rev-vdW-DF2 gives the CH₃CH(CH₃)OH* → CH₃C(CH₃)OH* + H* step on Mo(110) with a PhCH3 precoverage of 1.1 nm⁻² (A = 1.75 nm²) (remark: this method missed its lab check on clean surfaces' barriers; any barrier to entering the layer is left out) a transition-state energy relative to the gas-phase reactant of -0.05 eV. rev-vdW-DF2 gives the surface reaction N₂H₄(ads) → 2 NH₂(ads) on Rh(111) with 1.3 preadsorbed Cp ligands per nm² (A = 1.57 nm²) (remark: this method missed its lab check on clean surfaces' barriers; any barrier to entering the layer is left out) a transition-state energy relative to the gas-phase reactant of -0.96 eV. r2SCAN+rVV10//rev-vdW-DF2 predicts that the loss of one H atom from adsorbed CH₃OH to the Ru(0001) surface, leaving CH₃O* and H*, at a CH₂CHCH₂ precoverage of 2.9 per nm² (A = 1.02 nm²) (remark: the same calculation in rev-vdW-DF2 missed its lab check on clean surfaces' barriers; any barrier to entering the layer is left out) has a transition-state energy relative to the gas-phase reactant of -0.14 eV.